Calculated properties

formula, symmetry, method, rigidity modulus [GPa], Young's modulus (Y) [GPa], Poisson ratio (ν), mass density [g cm⁻³], B [GPa], elastic anisotropy index Aᵁ, experiment
BaSr(O2)2, C2/m, r2SCAN meta-GGA, 25.7, 66.9, 0.30, 5.13, 41.6, 4.8, -
TiAuIn2, P4/mmm, r2SCAN meta-GGA, 41.8, 110, 0.31, 10.2, 96.6, 0.21, -
LaRhPt, Imma, r2SCAN meta-GGA, 52.0, 140, 0.35, 12.6, 153, 0.32, -
PbVO3, P4mm, r2SCAN+U, 44.8, 109, 0.22, 7.42, 46.8, 3.0, -
MnBC5O5Cl2, Fdd2, r2SCAN+U+rVV10, 3.9, 10.5, 0.34, 2.02, 10.8, 9.9, -
Y2Au3Ga4Al, P-4m2, r2SCAN meta-GGA, 38.1, 102, 0.34, 9.30, 106, 0.16, -
Y2CF2, P-3m1, r2SCAN meta-GGA, 74.8, 187, 0.25, 5.15, 124, 0.21, -
orthorhombic Cu2CdGeSe4, -, r2SCAN meta-GGA, 24.7, 65.6, 0.33, 5.64, 63.1, 0.26, "density 5.686 g/cm³ (wurtz-stannite, 300 K, X-ray)"